DFT results

Crystal, Symmetry, Theory, Energy of mixing from LiBaBi and LiBaSb in the P4/nmm structure [meV/atom]
Li2Ba2BiSb, Imma, DFT-PBEsol, 1.244